First-principles data

Compound & Symmetry & Theory & Calculated E_gap [eV] & expt. \\
\hline
monoclinic PuScRb₂Se₄ & P2/m, no. 10 & r2SCAN+rVV10 & 0.53 & - \\
rhombohedral PuLa₃K₄S₈ & R3̄m, no. 166 & HSE06 & 2.60 & - \\
trigonal ordered Cs₁.₅Na₀.₅BeCl₄ & P3̄m1, no. 164 & HSE06 & 6.88 & - \\
FeTaTe3 & P21/m & HSE06 & 0.28 & - \\
PbO & Imm2 & HSE06 & 1.84 & PbO (phase not stated): band gap 1.9 eV (298 K) \\
monoclinic CrBaRbS₄ & P2₁/m, no. 11 & HSE06 & 1.00 & - \\
monoclinic AgBa₂P₂ & C2/m, no. 12 & r2SCAN+rVV10 & 0.09 & - \\
tetragonal MnNaP & P4/nmm, no. 129 & HSE06 & 1.68 & - \\